TaCo4Au in F-43m by EAM (force field) => polycrystalline shear modulus in the Voigt-Reuss-Hill approximation 63.47 GPa, isotropic Young's modulus in the Voigt–Reuss–Hill (VRH) scheme 171.0 GPa, C11 251.6 GPa, C12 154.3 GPa, C44 75.84 GPa, Poisson's ratio (Hill) 0.347
Ti6Ga2S in Fm-3m, No. 225 by PBEsol => polycrystalline shear modulus in the Voigt-Reuss-Hill approximation 47.70 GPa, isotropic Young's modulus in the Voigt–Reuss–Hill (VRH) scheme 126.9 GPa, C11 169.4 GPa, C12 102.6 GPa, C44 60.59 GPa, Poisson's ratio (Hill) 0.331